Simulation summary

Task: estimate the PBEsol result for TaTi3C4 in Pm-3m (on the lattice of Hf3TaC4).
Answer: DOS within ~0.2 eV of EF 0.251 states/eV per atom, Hill shear modulus 131.1 GPa, Young's modulus E in the Hill approximation 303.0 GPa, C11 279.4 GPa, C12 80.52 GPa and C44 157.7 GPa

Task: estimate the LAK result for orthorhombic Pd2Pt2Si in Cmmm, no. 65.
Answer: DOS within ~0.2 eV of EF 0.465 states/eV per atom